Computed values

| crystal | theory | remark | eWF [eV] |
|---|---|---|---|
| interface between CdLu and amorphous ZrO2 | DFT-r2SCAN | a learned potential made the glass; this method failed a lab check: effective work function on HfO₂ | 3.570 |